First-principles data

| Formula | Symmetry | System | Theory | Remark | Formation enthalpy [eV] |
|---|---|---|---|---|---|
| Sr-Rh-In-Sn compound Sr₃RhIn₃Sn₂ | P31m | neutral V_In, 27-atom cell, from the pure elements | r2SCAN | - | 1.47 |
| rubidium hexafluorogermanate | P6₃mc | neutral Rbᵢ, 36-atom cell, from the pure elements | PBEsol | - | 1.00 |
| Na₂Nb₂SSe₃ | P3m1 | neutral V_Na (next to 3 S and 3 Se), 32-atom cell, from the pure elements | AM05 | doubtful: it includes the strain energy of another functional's geometry | 1.17 |
| Cu-Al compound CuAl₅ | P3̄m1 | neutral Cu_Al (site 3 of 3), 24-atom cell, Cu-rich | PBEsol | - | -0.05 |
| Ir3In7 | Im-3m | neutral Ir vacancy, 40-atom cell, Ir-rich | PBEsol | doubtful | 0.50 |
| Ru-Pt compound RuPt | R3̄m | neutral V_Pt, 32-atom cell, Pt-rich | WC | doubtful: it includes the strain energy of another functional's geometry | 1.81 |
| Ba-Sr-Ag-Zn compound BaSrAg₂Zn₂ | P3̄m1 | neutral V_Sr, 24-atom cell, from the pure elements | TM | doubtful: it includes the strain energy of another functional's geometry | 2.89 |
| YCuP (yttrium copper phosphide) | P6₃/mmc | neutral V_P, 24-atom cell, from the pure elements | HSE06 | doubtful: it includes the strain energy of another functional's geometry | 4.28 |
| La-Ni-Rh-Sn compound LaNiRhSn₂ | P4/nmm | neutral V_Ni, 30-atom cell, from the pure elements | MACE-MPA-0 (machine-learned potential) | - | 0.79 |
| Au₄GaSnSb₂ (gold gallium tin antimonide) | I4/mmm | neutral V_Ga, 32-atom cell, from the pure elements | r2SCAN+D3(BJ)+SOC | doubtful: it includes the strain energy of another functional's geometry | 1.12 |
| BiNO₄ | Aem2 | neutral V_O (site 1 of 3), 48-atom cell, from the pure elements | PBEsol | doubtful: it includes the strain energy of another functional's geometry | 3.62 |
| AsB₇P₄Sb₂ | Cm | neutral Liᵢ, 42-atom cell, from the pure elements | SevenNet-l3i5 (machine-learned potential) | - | 0.44 |
| Nb-Mo-In compound Nb₁₄MoIn | P4/mmm | neutral V_Nb (site 5 of 5), 32-atom cell, from the pure elements | PBEsol | - | 2.83 |
| Zr-Zn compound ZrZn₃ | Pm3̄m | neutral Zn_Zr, 32-atom cell, Zr-rich | LDA | doubtful: it includes the strain energy of another functional's geometry | 2.47 |
| ZrTi4N2 | R-3m | neutral Zr vacancy, 28-atom cell, from the pure elements | MS-B86bl | doubtful: it includes the strain energy of another functional's geometry | 1.23 |
| Y₂IrPdC (yttrium iridium palladium carbide) | P4/mmm | neutral V_Pd, 40-atom cell, from the pure elements | r2SCAN | - | 1.46 |
| Pd-Zn-Bi compound Pd₆ZnBi | P4/mmm | neutral V_Bi, 32-atom cell, from the pure elements | vdW-DF3-opt2 | doubtful: it includes the strain energy of another functional's geometry | 2.87 |
| ordered Sn₀.₅Ge₃.₅C | I4̄m2 | neutral C_Ge (site 4 of 4), 50-atom cell, from the pure elements | LDA | doubtful: it includes the strain energy of another functional's geometry | 0.16 |
| STe₂Zn₃ | P6₃mc | neutral V_S, 36-atom cell, from the pure elements | r2SCAN+D4 | doubtful: it includes the strain energy of another functional's geometry | 3.57 |
| Sc-Au-Ga compound Sc₆Au₅Ga | C2/m | neutral Nᵢ, 36-atom cell, from the pure elements | r2SCAN+SOC | doubtful: it includes the strain energy of another functional's geometry | -1.53 |
| AsCaMg₂Sb | P3m1 | neutral Mg_Ca, 45-atom cell, from the pure elements | PBEsol | - | 1.85 |
| Ta₂WSi₂ (tantalum tungsten silicide) | P4/mbm | neutral Ta_W, 30-atom cell, from the pure elements | PET-OMAD-S (machine-learned potential) | - | -0.70 |
| potassium chromium disulfide | R3m | neutral Kᵢ, 28-atom cell, from the pure elements | r2SCAN | - | 2.51 |
| KGaSb4 | Pnma | neutral Sb vacancy (site 3 of 4), 48-atom cell, from the pure elements | PET-OMat-S (machine-learned potential) | - | 1.30 |
| La₂AgCu₃As₄ (lanthanum silver copper arsenide) | P4̄m2 | neutral Oᵢ, 30-atom cell, from the pure elements | PBEsol | - | -2.03 |
| V5Ga2C3 | R-3m | neutral V-on-Ga antisite, 40-atom cell, from the pure elements | r2SCAN | - | 1.04 |
| tungsten sulfoselenide | P6̄m2 | neutral V_S, 24-atom cell, from the pure elements | PET-OMat-S (machine-learned potential) | doubtful: it includes the strain energy of another functional's geometry | 3.21 |
| BaPd2Ag4 | I4/mmm | neutral Pd vacancy, 28-atom cell, from the pure elements | r2SCAN+SOC | doubtful: it includes the strain energy of another functional's geometry | 1.57 |
| Pt₃PdTe₈ (platinum palladium telluride) | C2/m | neutral V_Te (site 2 of 3), 36-atom cell, from the pure elements | PET-OMAD-S (machine-learned potential) | doubtful: it relaxed to a cell whose proportions differ from the given one's by over 8% | 1.94 |
| NaLiY₂F₈ (sodium lithium yttrium fluoride) | Cmcm | neutral V_F (next to 2 Y), 24-atom cell, from the pure elements | r2SCAN+D3(BJ) | - | 6.95 |
| BaFeCoP₂ (barium iron cobalt phosphide) | I4̄m2 | neutral V_Fe, 25-atom cell, from the pure elements | PBEsol | - | 1.83 |
| SnN₂ (tin nitride) | Pa3̄ | neutral V_N, 24-atom cell, Sn-rich | r2SCAN | - | 1.73 |